DFT results

Formula & Case & Functional & Remark & Mean energy of the second-lowest Y d level in the conduction band (above the valence band edge) [eV] & Bottom of the second-lowest Y d level in the conduction band (above the valence band edge) [eV] & Top of the second-lowest Y d level in the conduction band (above the valence band edge) [eV] & Filling of the second-lowest Y d level in the conduction band [%] & Share on Y of the second-lowest Y d level in the conduction band [%] \\
\hline
heavily yttrium-doped GaAs (F-43m, 1.4×10²¹ dopant atoms/cm³ on 6.25% of the gallium sites) & periodic array of neutral dopants, at the undoped r2SCAN lattice, no spin-orbit coupling & r2SCAN meta-GGA & not checked against measurements & 4.29 & 3.89 & 4.72 & 0.0 & 33 \\